Within r²SCAN molecular dynamics, one impact of a neutral 8 eV He atom on bare W(100) slab (normally incident, aimed 1.87 Å from one top-layer W atom and 1.94 Å from another, substrate temperature 0 K, depths relative to the highest substrate atom, negative above it) (remark: one trajectory, not a mean) is found to have a depth of the projectile (at 0.7 fs) of -2.97 Å, a depth of the projectile (at 4 fs) of -2.32 Å, a depth of the projectile (at 7.4 fs) of -1.67 Å, a depth of the projectile (at 11 fs) of -1.03 Å, a depth of the projectile (at 15.1 fs) of -0.39 Å and a depth of the projectile (at 21.1 fs) of 0.19 Å.
Within r²SCAN molecular dynamics, one impact of a neutral 35 eV Ar atom on bare Si(100), with buckled dimers (p(2×2)) (incident along the normal, aimed at a point 0.1 Å from the highest Si atom, on a line that passes 0.10 Å from Si at the top and 1.82 Å from Si 1.4 Å below the top, slab at 0 K, depths below the host's highest atom, negative above it) (remark: one trajectory, not a mean) is found to have a depth of the projectile (at 1 fs) of -3.77 Å, a depth of the projectile (at 6 fs) of -3.12 Å, a depth of the projectile (at 11 fs) of -2.47 Å, a depth of the projectile (at 16.2 fs) of -1.82 Å, a depth of the projectile (at 22 fs) of -1.19 Å and a depth of the projectile (at 42 fs) of -0.58 Å.
Within r²SCAN molecular dynamics, one impact of a neutral 36 eV Ar atom on (0001) plane of graphite (normally incident, aimed 0.08 Å from one top-layer C atom and 1.36 Å from another, substrate temperature 0 K, depths relative to the highest substrate atom, negative above it) (remark: one trajectory, not a mean) is found to have a depth of the projectile (at 1 fs) of -3.42 Å, a depth of the projectile (at 5.9 fs) of -2.77 Å, a depth of the projectile (at 10.9 fs) of -2.12 Å, a depth of the projectile (at 16.2 fs) of -1.48 Å, a depth of the projectile (at 21.7 fs) of -0.99 Å and a depth of the projectile (at 24.6 fs) of -0.82 Å.
Within r²SCAN molecular dynamics, one impact of a neutral 4 eV Xe atom on bare Pt(111) slab (incidence angle 45° from the surface normal, impact parameters 0.44 and 1.89 Å to two top-layer Pt atoms, slab at 0 K, depth measured from the topmost host atom, positive inward) (remark: one trajectory, not a mean) is found to have a depth of the projectile (at 1.3 fs) of -4.21 Å, a depth of the projectile (at 27.2 fs) of -3.76 Å, a depth of the projectile (at 53.6 fs) of -3.29 Å, a depth of the projectile (at 80.1 fs) of -2.83 Å, a depth of the projectile (at 107.5 fs) of -2.39 Å and a depth of the projectile (at 137.4 fs) of -2.07 Å.